First-principles data

Q: What does RPBE//rev-vdW-DF2 give for W(C6H6)2(g) + 6 O2(g) → W(s) + 12 CO(g) + 6 H2(g) (remark: this method missed its lab check, putting depositions too far uphill)?
A: The electronic energy of reaction is -12.58 eV, the reaction Gibbs energy at 200 °C with all gaseous species at partial pressures of 1 bar is -22.09 eV, the reaction Gibbs energy at 300 °C with all gaseous species at partial pressures of 1 bar is -23.74 eV and the reaction Gibbs energy at 400 °C with all gaseous species at partial pressures of 1 bar is -25.40 eV.